Computed values

formula  space group  theory  remark  mixing energy relative to BaAg2Ga3 and BaHg2Ga3 in the P6/mmm structure [meV/atom]
BaAgHgGa3  P63/mmc  HSE12s  doubtful  -5.876